{"compound": "HfSrO2", "space_group": "R3m", "method": "r2SCAN", "remark": "doubtful", "electron effective mass [electron masses]": 0.91}
{"compound": "Ga3Sc2AlN6", "space_group": "P3m1", "system": "uniaxial strain ε = +1% along [0001]", "method": "PBEsol", "electron effective mass [electron masses]": 0.41}
{"compound": "1T-HfSe2", "system": "strained +2.4% in shear between [11-20] and [0001]", "method": "PBE+D3(BJ)", "remark": "doubtful: the gap is so narrow that the bands may be inverted", "electron effective mass [electron masses]": 0.39}
{"compound": "WSnO5", "space_group": "Pm", "system": "+2.25% (010) biaxial strain", "method": "PBE", "electron effective mass [electron masses]": 0.40}
{"compound": "MoSSe", "space_group": "P-6m2", "system": "-2.25% (0001) biaxial strain", "method": "GFN1-xTB (tight binding)", "remark": "doubtful: it relaxed to a cell whose proportions differ from the given one's by over 8%", "electron effective mass [electron masses]": 0.87}
{"compound": "Fe2BiAlO6", "space_group": "R3", "system": "uniaxial ε_[0001] = +1.5%, ε_⊥ = 0", "method": "PBEsol", "electron effective mass [electron masses]": 1.68}
{"compound": "GeF2", "space_group": "Pnma", "method": "PBE+D3(BJ)", "electron effective mass [electron masses]": 1.02}
{"compound": "Ti2ZrSr3O9", "space_group": "P-3m1", "system": "-0.75% (11-20) biaxial strain", "method": "PBEsol", "electron effective mass [electron masses]": 0.57}
{"compound": "Mo2Se3Te", "space_group": "Imm2", "system": "-1.5% biaxial strain in the (010) plane", "method": "rev-vdW-DF2", "remark": "doubtful", "electron effective mass [electron masses]": 0.50}
{"compound": "TaVO5", "space_group": "P21/m", "method": "r²SCAN+rVV10", "electron effective mass [electron masses]": 2.82}
{"compound": "LiBiO3", "space_group": "R-3", "method": "r2SCAN", "electron effective mass [electron masses]": 0.39}
{"compound": "Zn2Na2CSe", "space_group": "P4mm", "system": "uniaxial strain ε = -2.4% along [001]", "method": "RPBE+D3", "electron effective mass [electron masses]": 0.13}